DFT results

| crystal | symmetry | theory | optical birefringence from the HSE06 hybrid functional | refractive index n (HSE06) | lab value |
|---|---|---|---|---|---|
| tribarium silicate (Ba₃SiO₅) | I4/mcm, #140 | HSE06, on the structure from r2SCAN+rVV10, of the electrons alone, at long wavelengths | 0.009 | 1.854 | - |
| β-tin monosulfide | Cmcm, #63 | HSE06, on the structure from r2SCAN+rVV10, of the electrons alone, at long wavelengths | 0.901 | 3.922 | SnS (orthorhombic): refractive index 3.6 (single crystal, infrared, extrapolated to zero wavelength, excluding lattice and free-carrier parts, infrared reflection) |
| antifluorite lithium telluride | - | HSE06, on the structure from r2SCAN+rVV10, of the electrons alone, at long wavelengths | 0.000 | 2.154 | - |
| MgAl₂SiN₄ | Pmn2₁, #31 | HSE06, on the structure from r2SCAN, of the electrons alone, at long wavelengths | 0.035 | 2.019 | - |
| chalcopyrite BeSiAs2 | I-42d | HSE06, on the structure from r2SCAN+rVV10, of the electrons alone, at long wavelengths | 0.013 | 3.048 | - |